MoPt2 [Immm], (100) surface, film thickness 9.6 Å by DFT (r2SCAN) -> average nearest-neighbor distance ⟨d_NN⟩ 2.607 Å, film thickness t from the outermost nuclear positions 8.060 Å, shortest interatomic distance d_min 2.413 Å
MgAgCu2 [I-4m2], (100) surface, film thickness 9.6 Å by DFT (r2SCAN) -> average nearest-neighbor distance ⟨d_NN⟩ 2.653 Å, film thickness t from the outermost nuclear positions 8.021 Å, shortest interatomic distance d_min 2.579 Å
RbZnP [P6_3/mmc], (11-20) surface, film thickness 6.1 Å by hybrid DFT (HSE06) -> average nearest-neighbor distance ⟨d_NN⟩ 2.620 Å, film thickness t from the outermost nuclear positions 4.943 Å, shortest interatomic distance d_min 2.208 Å
YZr4N4 [I4/m], (001) surface, film thickness 9.1 Å by DFT (r2SCAN) -> average nearest-neighbor distance ⟨d_NN⟩ 2.207 Å, film thickness t from the outermost nuclear positions 6.994 Å, shortest interatomic distance d_min 2.135 Å
Hg3SSe2 [Cmc2_1], (100) surface, film thickness 19.2 Å by DFT (r2SCAN) -> average nearest-neighbor distance ⟨d_NN⟩ 2.586 Å, film thickness t from the outermost nuclear positions 17.57 Å, shortest interatomic distance d_min 2.523 Å
TiNbO4 [Pmma], (100) surface, film thickness 7.8 Å by DFT (r2SCAN) -> average nearest-neighbor distance ⟨d_NN⟩ 1.856 Å, film thickness t from the outermost nuclear positions 6.407 Å, shortest interatomic distance d_min 1.755 Å
TiNb2Mo3 [P4/mmm], (101) surface, film thickness 12.0 Å by DFT (r2SCAN) -> average nearest-neighbor distance ⟨d_NN⟩ 2.667 Å, film thickness t from the outermost nuclear positions 10.72 Å, shortest interatomic distance d_min 2.562 Å
MgCoGe [P4/nmm], (100) surface, film thickness 13.4 Å by DFT (r2SCAN) -> average nearest-neighbor distance ⟨d_NN⟩ 2.444 Å, film thickness t from the outermost nuclear positions 11.94 Å, shortest interatomic distance d_min 2.285 Å
Sc5S6 [C2/m], (010) surface, 5.4 Å film by DFT (r2SCAN) -> average nearest-neighbor distance ⟨d_NN⟩ 2.534 Å, film thickness t from the outermost nuclear positions 3.903 Å, shortest interatomic distance d_min 2.467 Å
Ni6In2C [Fm-3m], (111) surface, film thickness 4.3 Å by DFT (r2SCAN) -> average nearest-neighbor distance ⟨d_NN⟩ 2.067 Å, film thickness t from the outermost nuclear positions 2.938 Å, shortest interatomic distance d_min 1.883 Å
FeRh4Si2 [R-3m], (0001) surface, film thickness 19.9 Å by DFT-PBEsol -> average nearest-neighbor distance ⟨d_NN⟩ 2.428 Å, film thickness t from the outermost nuclear positions 18.06 Å, shortest interatomic distance d_min 2.393 Å
Rb4KF5 [I4/m], (110) surface, 12.4 Å film by hybrid DFT (HSE06) -> average nearest-neighbor distance ⟨d_NN⟩ 2.715 Å, film thickness t from the outermost nuclear positions 11.20 Å, shortest interatomic distance d_min 2.624 Å